Simulation summary

| crystal | symmetry | theory | unit-cell edge length a [Å] | lattice parameter b [Å] | c [Å] | lattice parameter β (conventional cell) [deg] |
|---|---|---|---|---|---|---|
| In₂Ga₂P₃As | Pm, monoclinic | PBEsol | 6.636 | 4.006 | 6.994 | 90.14 |